Calculated properties

r2SCAN+rVV10 predicts that In5Se (space group C2/m) has an elongation of the equilibrium shape of 1.06, a flatness of the equilibrium shape of 1.13, a share of the equilibrium shape on its main form of face of 45 %, a mean surface energy of the equilibrium shape of 0.47 J/m², a formation energy of a 5 nm particle of -0.055 eV per atom and a sphericity of the equilibrium shape of 0.91. r2SCAN meta-GGA gives the (110) surface of CdZnTe2 (space group I-42d) an ionization energy of 5.48 eV. r2SCAN+rVV10 gives Tl2HgTe2 (space group Pbam) a density of 8.39 g/cm³, an energy above competing phases of 60 meV/atom and a cohesive energy of 2.31 eV/atom. DFT (PBEsol) predicts that TiCrAs (space group P-62m) has a density of 7.11 g/cm³, an energy above competing phases of -2 meV/atom and a states at Fermi level of 0.56 per eV per atom. DFT (PBEsol) predicts that Sc2Mg (space group Cmcm) has a net moment of 0.00 μB/atom. the free ion's multiplets gives perovskite SmScO3 a free f ion's effective moment at 300 K of 1.6 μB. r2SCAN+U predicts that Mo2O3 (space group R-3c) has a density of 6.62 g/cm³ and an energy above competing phases of -79 meV/atom. r2SCAN meta-GGA predicts that OsSn (space group P213) has a shear modulus of 81 GPa and a Young's modulus of 212 GPa. r2SCAN+U predicts that Li2Mn3O7 (space group P-1) has a density of 4.08 g/cm³ and an energy above competing phases of 18 meV/atom. HSE06 with spin-orbit coupling predicts that Ca3SiO (space group Pnma) has an excess of the least direct gap over the band gap by HSE06 with spin-orbit coupling of 0.00 eV and a narrowing of HSE06's band gap by spin-orbit coupling of 0.01 eV. a search for hops corrected in HSE06 (with a learned potential, which alone relaxed some or all structures) gives CrF3 (space group R-3c) (ion: F, by: vacancy, directions: 1) (remark: here with no correction for the supercell's size) a migration barrier for F by vacancies along the easiest path, by HSE06 of 0.887 eV. r2SCAN meta-GGA predicts that ZrCoNi(211) (space group Imma) has a surface energy of 2.21 J/m2.